Computed values

With r2SCAN, we obtain for MgNi4Cu [F-43m, No. 216] a mean spins with what they induce (Ni) of 0.39 μB.